Simulation summary

An O atom (bonded to 2 Ga and 1 Zn; 2.67 Å from the defect) (the higher in coupling of 2 such) at an O vacancy (charge 0; the missing O was bonded to 3 Ga; nearest metals Ga at 1.6 Å, Ga at 1.7 Å, Ga at 2.4 Å, Zn at 3.0 Å and Zn at 3.4 Å) in amorphous Ga-Zn-O with Ga:Zn = 1:1 was studied in HSE06 on r2SCAN geometries (remark: such values missed their lab check; a learned potential made the glass), where its ¹⁷O QCC (C_Q) equals 6.94 MHz.
An O atom (bonded to 3 Ga; 2.57 Å from the defect) at interstitial H (charge -1; as a hydroxyl; nearest metals Ga at 2.5 Å, Ga at 2.6 Å, Ga at 2.9 Å, Ga at 3.2 Å and Ga at 3.2 Å) in amorphous Ga2O3 (a-Ga2O3) was studied in HSE06 on r2SCAN geometries (remark: such values missed their lab check; a learned potential made the glass; it may ionize in a larger cell; metals trap two of the electrons), where its ¹⁷O QCC (C_Q) equals 5.67 MHz.
An O atom (bonded to 1 In and 2 Ga; 3.58 Å from the defect) at interstitial H (charge +1; as a hydroxyl; nearest metals Ga at 2.4 Å, Ga at 2.5 Å, In at 2.6 Å, Ga at 2.7 Å and In at 3.0 Å) in amorphous In-Ga-Zn oxide (In:Ga:Zn = 1:2:1) was studied in HSE06 on r2SCAN geometries (remark: such values missed their lab check; a learned potential made the glass), where its ¹⁷O QCC (C_Q) equals 5.91 MHz.
Within HSE06 on r2SCAN geometries, an O atom (bonded to 4 In at 2.07 to 2.22 Å) in amorphous In-Zn-O with In:Zn = 5:1 (defect-free, quenched sample 7) (remark: such values missed their lab check; a learned potential made the glass; the sign means little, as η is near 1) is found to have a ¹⁷O QCC (C_Q) of -2.59 MHz.
Within LAK on r2SCAN geometries, an O atom (of a hydroxyl; neighbours Ga at 1.89 Å (which has 4 O), Ga at 2.10 Å (6 O); H at 0.967 Å; 0.97 Å from the defect) at interstitial H (charge -1; as a hydroxyl; nearest metals Ga at 2.4 Å, Ga at 2.5 Å, Ga at 2.8 Å, Ga at 3.0 Å and Ga at 3.2 Å) in amorphous Ga-Zn-O with Ga:Zn = 5:1 (remark: such values missed their lab check; a learned potential made the glass; metals trap two of the electrons; includes a lasting rearrangement of the glass; the sign means little, as η is near 1) is found to have a ¹⁷O QCC (C_Q) of 7.17 MHz and a quadrupolar asymmetry parameter ηQ of 0.92.
An O atom (bonded to 2 In and 3 Zn; 2.96 Å from the defect) at interstitial H (charge -1; as H on metal; nearest metals Zn at 1.6 Å, Zn at 1.7 Å, In at 2.8 Å, Zn at 2.8 Å and Zn at 3.3 Å) in amorphous In-Zn-O with In:Zn = 1:2 was studied in HSE06 on r2SCAN geometries (remark: such values missed their lab check; a learned potential made the glass; usually not the lowest form at this charge), where its ¹⁷O QCC (C_Q) equals -3.28 MHz.
An O atom (bonded to 2 In and 2 Ga at 1.87 to 2.43 Å) in amorphous In-Ga-O with In:Ga = 1:5 (defect-free, quenched sample 7) was studied in DFT-r2SCAN (remark: such values missed their lab check; a learned potential made the glass), where its ¹⁷O QCC (C_Q) equals 2.28 MHz and its quadrupolar asymmetry parameter ηQ equals 0.67.
An O atom (bonded to 3 In and 1 Zn at 2.10 to 2.27 Å) in amorphous In-Zn oxide (In:Zn = 2:1) (defect-free, quenched sample 6) was studied in HSE06 on r2SCAN geometries (remark: such values missed their lab check; a learned potential made the glass), where its ¹⁷O QCC (C_Q) equals 2.09 MHz.